Task: estimate the LAK on r2SCAN geometries result for an In atom (bonded to 5 O at 2.05 to 2.24 Å) in amorphous In-Ga-Zn-O (In:Ga:Zn = 10:1:1) (defect-free, melt-quenched sample 7) (remark: such values missed their lab check, which had only other elements; a learned potential made the glass).
Answer: indium-115 quadrupolar coupling C_Q -139 MHz

Task: estimate the rev-vdW-DF2 result for an anti-aligned CdCl2-on-HfSe2 bilayer in the AbC BaC registry (atomic planes listed from the bottom, A/B/C for anions, layers strained to share one in-plane unit cell) (remark: not checked against measurements; sensitive to the choice of valence shells).
Answer: stacking energy with respect to AbC AcB 8.11 meV per unit cell and interlayer distance between facing atomic planes 3.109 Å

Task: estimate the HSE06 ΔSCF on r2SCAN geometries result for an O atom (of a hydroxyl; neighbours Zn at 2.17 Å (which has 4 O), In at 2.20 Å (5 O), In at 2.34 Å (3 O); H at 1.009 Å; 1.01 Å from the defect) at interstitial H (charge -1; as a hydroxyl; nearest metals Zn at 2.2 Å, In at 2.4 Å, In at 2.5 Å, In at 2.7 Å and In at 3.1 Å) in amorphous InZnO_x (In/Zn = 5/1) (remark: a learned potential made the glass; the structure isn't a minimum in HSE06; it may ionize in a larger cell; metals trap two of the electrons, and in HSE06 such forms are almost never as stable as charge +1; includes a lasting rearrangement of the glass; without the cell's charged background, about 0.2 eV higher per unit of positive charge).
Answer: O 1s BE shift vs. mean O BE of the defect-free film 1.24 eV

Task: estimate the r2SCAN+rVV10 result for F adsorbed on clean Ag(111), coverage 1.2 nm⁻² (simulation cell with a 0.86 nm² cross-section parallel to the surface) (remark: from a provisional projection).
Answer: average F-Ag ICOHP for added F at an fcc hollow site bonded to 3 Ag -0.80 eV and average order of the F–Ag bonds as given by ICOBI for added fluorine occupying an fcc hollow and attached to 3 Ag 0.11

Task: estimate the r2SCAN result for O-site As in bixbyite In2O3 (net magnetization 0 μB (q = +3), 1 μB (q = +2), metastable geometry for q = +3) (remark: it has rearranged away from the named sites; a lower electronic state was found; one charge is never the lowest (negative U); such values missed their lab check).
Answer: E(q = +3, R_eq of q = +2) − E(q = +3, R_eq of q = +3) 1.77 eV

Task: estimate the r2SCAN with semicore states result for an In atom (bonded to 7 O at 2.11 to 2.46 Å) in amorphous In-Ga oxide (In:Ga = 2:1) (defect-free, quenched sample 5) (remark: such values missed their lab check, which had only other elements; a learned potential made the glass).
Answer: indium-115 quadrupolar coupling C_Q 131 MHz

Q: What does r2SCAN+rVV10 give for a gain peak (mostly the antisymmetric deformation of CH3 bonded to C) in the infrared difference spectrum (after less before, reacting groups only, field normal to the surface, 20 cm-1 line width) of the step O-H* + Ru(EtCp)(dmpd) → O-Ru(EtCp)* + Hdmpd (dmpd = 2,4-dimethylpentadienyl) on hydroxylated m-HfO2(-111) with 2.3 terminal and 2.3 bridging OH groups per nm² (cell covering 1.3 square nanometres) (remark: such values missed their lab check in r2SCAN+rVV10; the product may have lower forms)?
A: The harmonic wavenumber is 1488 cm^-1.

Task: estimate the HSE06 result for the Mg–Mg complex (Mg_Ti–Mg_Ti) in rutile TiO2 (charge -1, spin 1/2, about C1 symmetry, nucleus: O with 1 O at 1.32 Å, 2 Mg at 2.03 to 2.25 Å and 1 Ti at 2.56 Å, 1.32 Å from the atom with the most spin) (remark: this charge is never the stable one).
Answer: isotropic hyperfine parameter a for ¹⁷O -39.4 MHz, ¹⁷O anisotropic HFCC A_aniso (A∥ = A_iso + 2A_aniso) -79.7 MHz, Voronoi spin population of the atom 0.448 electrons, spin-up minus spin-down s occupation in the atom's PAW sphere 0.008 electrons and N_p↑ − N_p↓ in the atom's PAW sphere 0.372 electrons

Q: What does r2SCAN+rVV10 give for the band of the symmetric C-H stretch of CH3 bonded to C (one mode per cell) at the reacting site after the step O-H* + SiMe3(OEt) → O-SiMe2(OEt)* + CH4 on (101) surface of α-cristobalite SiO2 with 4.9 Q³ silanols/nm² (cell covering 1.6 square nanometres) (remark: the product may have lower forms)?
A: The average length of the stretching bonds is 1.093 Å and the longitudinal Cartesian force constant between the bonded atoms is 30.1 eV/Å².

Task: estimate the r2SCAN on r2SCAN+rVV10 geometries result for the reaction Si-H + NH3 → Si-NH2 + H2 of one molecule with one Si-H bond in hydrogenated a-Si containing 10 atomic percent hydrogen (represented by H12Si108) (at one representative 1.5 Å bond, attacked Si with bond lengths Si–H 1.50 Å and Si–Si 2.33, 2.35 and 2.48 Å, leaving H bonded to 1 Si) (remark: the same calculation in r2SCAN+rVV10 missed its lab check on reaction energies; a learned potential made the glass; some cells of the glass have a lower form).
Answer: ΔE_rxn (vs. free molecule + empty glass, by-product removed to the gas phase, negative = favourable) 0.06 eV

Q: What does ωB97M-V on a saddle from the learned potential OrbMol-v2 give for the gas-phase reaction Ru(C2H5)Cp(CO)2 + HOSiH2OSiH2OH → Ru(OSiH2OSiH2OH)Cp(CO)2 + C2H6 (path: proton relay through the neighboring OH; second reactant: a molecular model of a pair of neighbouring silanols; surface modeled: silica) (remark: not checked against measurements; DFT didn't confirm this saddle; the direct proton transfer may be lower)?
A: The saddle-point electronic energy relative to the reactant asymptote on the singlet PES (step 2 of 2) is 131.2 kJ/mol.

Task: estimate the HSE06 on r2SCAN geometries result for an O atom (bonded to 4 In; 3.41 Å from the defect) at interstitial H (charge +1; as a hydroxyl; nearest metals In at 2.6 Å, Ga at 2.6 Å, Ga at 2.7 Å, In at 2.9 Å and In at 2.9 Å) in amorphous InGaO_x (In/Ga = 3/1) (remark: such values missed their lab check; a learned potential made the glass).
Answer: ¹⁷O quadrupolar coupling constant C_Q -2.01 MHz

Task: estimate the LDA on r2SCAN+rVV10 geometries result for a free-standing (100) film of 6 cation layers cut from polar orthorhombic (Pca21) Hf0.5Zr0.5O2 (polar axis c, Hf and Zr in alternate planes, 1×2 cell, bare, doped with 1 Ca for Hf and 1 O vacancy per 51 Å² cell, dopants in the second cation layer at the face with the lower vacuum level before doping) (remark: the same calculation in r2SCAN+rVV10 missed its lab check; includes a move of the O vacancy to the surface; the doped film is only metastable with the dopants in the middle; includes a rearrangement of a face with the dopants in the middle).
Answer: ΔE_seg(Ca) relative to the middle of the film, < 0 if favorable -0.776 eV per Ca

Q: What does HSE06 give for a Ni interstitial defect in zinc blende ZnS (lowest-energy state along the hop path) (remark: not checked against measurements)?
A: The lowest principal value of the force dipole tensor at defect charge q = 0 (positive when it dilates the crystal) is 2.4 eV, the middle principal value of the elastic dipole tensor P_ij at q = 0 (positive = expands the crystal) is 2.4 eV and the largest principal value of the elastic dipole tensor in charge state 0 (positive for lattice expansion) is 4.5 eV.

Task: estimate the PBE0-D3(BJ)//ωB97X-D3(BJ) result for the gas-phase silylation Co(Me-amd)2 + Si2H6 → Co(Me-amd)(SiH3) + SiH3N(C(CH3)(NCH3))(CH3) (Me-amd: N,N'-dimethylacetamidinate) (remark: not checked against measurements; the saddle lies below the separated products).
Answer: 298 K activation enthalpy along the spin-quartet route from the free reactants 15.9 kJ/mol

Q: What does ωB97M-V/SMD//B3LYP-D4 with no outer waters give for the aqueous conversion of [Cr(C4H5O6)(H2O)4]²⁺ (octahedral, quartet, ligand bound by 1 alcohol OH and 1 carboxyl O, protonated at alcohol O, carboxyl O and coordinated alcohol O) to [Cr(C4H5O6)(H2O)5]²⁺ (octahedral, quartet, ligand bound by 1 carboxyl O, protonated at alcohol O ×2 and carboxyl O) (balanced by liquid water; ligand, in any protonation state: L-tartrate) (remark: not checked against measurements)?
A: The standard Gibbs energy change (ΔG°, 25 °C) is -0.5 kJ/mol.